DFT results

Ti2MoPd (space group Fm-3m) by r2SCAN => closest Ti–Mo contact distance 2.71 angstrom, closest Ti–Pd contact distance 2.71 angstrom
NaScVCl6 (space group P-31c) by r²SCAN+U => closest Sc–Cl contact distance 2.50 angstrom, closest V–Cl contact distance 2.50 angstrom, closest Na–Cl contact distance 2.82 angstrom
Rb4K2SbAs (space group P-6m2) by r²SCAN+rVV10 => closest K–As contact distance 3.46 angstrom, closest K–Sb contact distance 3.46 angstrom, Rb–Rb nearest-neighbor distance 3.55 angstrom, closest Rb–As contact distance 3.60 angstrom
SrAs (space group P-6m2) by r²SCAN+rVV10 => As–As nearest-neighbor distance 2.63 angstrom, closest Sr–As contact distance 3.09 angstrom
Na3ScF7 (space group Cm) by r2SCAN => closest Sc–F contact distance 2.01 angstrom, closest Na–F contact distance 2.23 angstrom
NaSiH3 (space group Pnma) by r2SCAN => closest Si–H contact distance 1.53 angstrom, closest Na–H contact distance 2.45 angstrom
FrSr2AtO6 (space group R3) by r2SCAN => closest At–O contact distance 2.01 angstrom, closest Sr–O contact distance 2.42 angstrom, closest Fr–O contact distance 2.88 angstrom
Ba3ScZn4 (space group P4/mmm) by r2SCAN => Zn–Zn nearest-neighbor distance 2.61 angstrom, closest Sc–Zn contact distance 2.99 angstrom, closest Ba–Zn contact distance 3.43 angstrom
CaNiGe2O6 (space group P21/c) by r²SCAN+U => closest Ge–O contact distance 1.71 angstrom, closest Ni–O contact distance 2.02 angstrom, closest Ca–O contact distance 2.33 angstrom
ordered Sr0.25Ca0.75S (space group P4/mmm) by r2SCAN => closest Ca–S contact distance 2.82 angstrom, closest Sr–S contact distance 2.90 angstrom
RaSi6N8 (space group Imm2) by r2SCAN => closest Si–N contact distance 1.66 angstrom, closest Ra–N contact distance 2.84 angstrom
TlCaMnCl5 (space group C2/c) by r²SCAN+U+rVV10 => closest Mn–Cl contact distance 2.37 angstrom, closest Ca–Cl contact distance 2.63 angstrom, closest Tl–Cl contact distance 3.04 angstrom
Cs2CdSnCl6 (space group Fm-3m) by r²SCAN+rVV10 => closest Cd–Cl contact distance 2.61 angstrom, closest Sn–Cl contact distance 2.76 angstrom, closest Cs–Cl contact distance 3.80 angstrom
Sr2ScWO6 (space group P-1) by r²SCAN+U => closest W–O contact distance 1.91 angstrom, closest Sc–O contact distance 2.08 angstrom, closest Sr–O contact distance 2.55 angstrom
langasite-type La3Zn3Ge2SbO14 by r2SCAN => closest Ge–O contact distance 1.75 angstrom, closest Zn–O contact distance 1.91 angstrom, closest Sb–O contact distance 1.99 angstrom, closest La–O contact distance 2.38 angstrom
NiGaTe (space group R-3m) by r²SCAN+rVV10 => closest Ni–Ga contact distance 2.41 angstrom, closest Ni–Te contact distance 2.53 angstrom
Cu2AgZn (space group Cmcm) by r2SCAN => closest Cu–Zn contact distance 2.57 angstrom, closest Ag–Zn contact distance 2.67 angstrom
Li12Mn2O9 (space group P1) by r²SCAN+U => closest Mn–O contact distance 1.84 angstrom, closest Li–O contact distance 1.85 angstrom
KBiP2S7 (space group P21/c) by r²SCAN+rVV10 => closest P–S contact distance 2.01 angstrom, closest Bi–S contact distance 2.78 angstrom, closest K–S contact distance 3.25 angstrom
BaAu2SiTe4 (space group I-42m) by r²SCAN+rVV10 => closest Si–Te contact distance 2.52 angstrom, closest Au–Te contact distance 2.82 angstrom, closest Ba–Te contact distance 3.52 angstrom
SrCoSb2 (space group P21/m) by r²SCAN+rVV10 => closest Co–Sb contact distance 2.53 angstrom, Sb–Sb nearest-neighbor distance 2.92 angstrom, closest Sr–Co contact distance 3.34 angstrom
Co5PdTe12 (space group C2/m) by r²SCAN+rVV10 => closest Co–Te contact distance 2.53 angstrom, closest Pd–Te contact distance 2.67 angstrom
Ac5TlAl5 (space group P-6m2) by r2SCAN => Al–Al nearest-neighbor distance 2.78 angstrom, closest Ac–Al contact distance 3.28 angstrom, closest Ac–Tl contact distance 3.39 angstrom
C14H12N6O6Zn (space group P21/c) by r²SCAN+rVV10 => closest O–H contact distance 0.98 angstrom, closest N–H contact distance 1.03 angstrom, closest C–H contact distance 1.08 angstrom, closest C–O contact distance 1.24 angstrom, closest C–N contact distance 1.31 angstrom, C–C nearest-neighbor distance 1.38 angstrom
Er2O2Se (space group P-3m1) by r2SCAN => closest Er–O contact distance 2.24 angstrom, closest Er–Se contact distance 2.93 angstrom
Ba2Pd6InAl (space group C2/m) by r2SCAN => closest Pd–Al contact distance 2.49 angstrom, closest Pd–In contact distance 2.68 angstrom, closest Ba–Pd contact distance 3.28 angstrom
Rb2Mg3SnAs4 (space group Cm) by r²SCAN+rVV10 => closest Mg–As contact distance 2.57 angstrom, closest Sn–As contact distance 2.61 angstrom, closest Rb–As contact distance 3.42 angstrom
TiFeNiZn (space group F-43m) by r2SCAN => closest Fe–Zn contact distance 2.53 angstrom, closest Ti–Fe contact distance 2.53 angstrom, closest Ti–Ni contact distance 2.53 angstrom
Zr12TiIn3 (space group P4/mmm) by r2SCAN => closest Zr–Ti contact distance 3.12 angstrom, Zr–Zr nearest-neighbor distance 3.12 angstrom, closest Zr–In contact distance 3.15 angstrom
C4H18Cl3GdN6O8 (space group C2/c) by r²SCAN+rVV10 => closest O–H contact distance 0.98 angstrom, closest N–H contact distance 1.01 angstrom, closest C–O contact distance 1.25 angstrom, closest H–Cl contact distance 2.07 angstrom, closest Gd–O contact distance 2.35 angstrom
YMgPt2Zn2 (space group P-3m1) by r2SCAN => closest Pt–Zn contact distance 2.52 angstrom, closest Mg–Zn contact distance 2.83 angstrom, closest Y–Pt contact distance 3.11 angstrom
C10H10AgBF4N4S (space group P21212) by r²SCAN+rVV10 => closest C–H contact distance 1.08 angstrom, closest C–N contact distance 1.33 angstrom, closest B–F contact distance 1.40 angstrom, closest C–S contact distance 1.81 angstrom, closest Ag–N contact distance 2.29 angstrom